Computed values

* HgGeF6 in R-3: PBEsol static dielectric constant 7.5
* YCoF6 in R-3, in the InCoF6 lattice: r2SCAN (remark: doubtful: the run may have ended in a false, metastable or unconverged electronic or spin state) lowest q = 0 optical phonon frequency ν_opt (minus sign if imaginary) -761.1 cm^-1